Compound, Case, Functional, Remark, Segregation energy from a substitutional site in bulk Cu (negative if bound) [eV]
Sc at the Σ5 (210)[001] symmetric tilt grain boundary in fcc Cu, "substituting for Cu 1.7 Å from the boundary plane, one solute atom per 0.86 nm²", DFT-r2SCAN, this method missed its lab check, -0.89